compound  space group  case  functional  remark  result  measured
delta-gallium selenide  -  -  r2SCAN+D3(BJ)  -  energy of formation -0.68 eV per atom  GaSe (phase not stated): formation enthalpy = -35 kcal/mol (298 K, combustion calorimetry)
Rh₂YAs₂  P4/nmm  (100) slab, 8.3 Å film  AM05  doubtful: it includes the strain energy of another functional's geometry  surface energy 1.18 J/m²  -
CoIr  R3̄m  (101̄1) slab, 6.8 Å film  DFT-HSE06  -  theoretical band gap 0.00 eV  -
Ge₃Sn₅  Fmm2  -  DFT-r2SCAN  -  lattice constant a 8.795 Å; lattice constant b 8.831 Å; lattice constant c 12.51 Å; density 5.547 g/cm³; mean distance to the nearest neighbour 2.614 Å; mean distance from Sn to its 4 nearest neighbours 2.753 Å  -
SnGe₃S₄Se₄  P222  -  mBJ  -  theoretical band gap 1.99 eV  -
Ti2CrCN2  Immm  -  optB88-vdW  doubtful: it includes the strain energy of another functional's geometry  energy of formation -1.39 eV per atom  -
Sn₄S₆SeTe  R3m  neutral Te on the S site (Te_S) (site 1 of 2), 24-atom cell, from the pure elements  PET-MAD-S 1.6 (machine-learned potential)  -  defect formation energy 0.86 eV  -
Sb₂Se₂Te  R3m  S atom occupying a Te lattice site (S_Te), 1 in 7  HSE06+D3(BJ)  -  substitution energy -0.14 eV  -
Cu₂YLiP₂  P3̄m1  (101̄0) slab, 6.8 Å film  DFT-HSE06  doubtful: it includes the strain energy of another functional's geometry  surface energy 1.51 J/m²  -
hafnium pyrovanadate  Pa3̄  Sc atom occupying a Hf lattice site (Sc_Hf), 1 in 4  DFT-PBEsol  -  substitution energy 2.83 eV  -
TiV3  P4/nmm  (101) surface, 8.7 Å film  BEEF-vdW  -  density of states within about 0.2 eV of the Fermi level 1.450 states/eV per atom  -
TiTa₂Si₂C₅  P3m1  Ge atom occupying a C lattice site (Ge_C) (next to 4 Si), 1 in 15  r2SCAN+SOC  -  density of states within about 0.4 eV of the Fermi level 0.279 states/eV per atom  -
Sn₂Sr₂Se₃S  Cm  -  DFT-PBEsol  -  energy of mixing from SrSnS2 and SrSnSe2 in the Cm structure -3.431 meV/atom  -
Pd₆SrSi₄  P6̄m2  Ag atom occupying a Pd lattice site (Ag_Pd) (12-fold site), 1 in 18  DFT-r2SCAN  -  density of states within about 0.4 eV of the Fermi level 0.370 states/eV per atom  -
Sn₂SiGeS₄Se₄  P1  -  HSE06+D3  -  density 4.723 g/cm³; mean distance to the nearest neighbour 2.437 Å; lattice constant a 7.114 Å; lattice constant b 7.170 Å; lattice constant c 7.161 Å; mean distance from Ge to its 6 nearest neighbours 2.497 Å  -
La3VAlS7  P63  neutral S vacancy (site 1 of 3), 24-atom cell  DFT-HSE06  not the ground state  theoretical widest gap near the Fermi level 1.907 eV; theoretical gap between filled and empty levels 1.907 eV; net spin moment of the cell 6 μB; largest spin moment on one atom 2.516 μB  -
NiPt₃  R3̄m  (112̄0) slab, 5.4 Å film  HSE03  -  net moment 0.66 μB per atom  -
CaLi₂I₄  C2/m  (110) slab, 4.3 Å film  LAK  -  theoretical smallest direct gap 4.118 eV  -
Bi₄SnSc₅  I4/m  -  DFT-HSE06  -  density of states within about 0.2 eV of the Fermi level 0.228 states/eV per atom  -
scheelite-type hafnium germanate  -  Ir atom occupying a Hf lattice site (Ir_Hf), 1 in 10  DFT-r2SCAN  doubtful: two programs disagree under PBEsol  substitution energy 11.73 eV  -
Al₇Au₂Sr₃  C2/m  In atom occupying an Al lattice site (In_Al) (7-fold site), 1 in 21  HSEsol  -  density of states within about 0.4 eV of the Fermi level 0.352 states/eV per atom  -
Au₂PtMg₃  P4/mmm  (101) slab, 12.1 Å film  DFT-PBEsol  doubtful  density of states within about 0.2 eV of the Fermi level 0.322 states/eV per atom  -
Ti2Pt2SSe7  P3m1  -  MS-B86bl  -  density of states within about 0.4 eV of the Fermi level 0.299 states/eV per atom  -
BaNb5O8  P4/m  neutral Ar interstitial, 28-atom cell, from the pure elements  DFT-r2SCAN  -  defect formation energy 7.07 eV  -